First-principles data

Calculations on aqueous [MoO(HO2)(O2)2(H2O)]⁻ (roughly pentagonal bipyramidal, singlet, ligand bound by 5 O, protonated at O; ligand, in any protonation state: peroxide) with ωB97M-V/SMD//B3LYP-D4 with no outer waters yield a lowest Wiberg bond order from Mo to the ligand's O of 0.59, a highest Wiberg bond order from Mo to the ligand's O of 0.70, a Wiberg bond order from Mo to oxo of 1.80 and a Wiberg bond order from Mo to water of 0.12.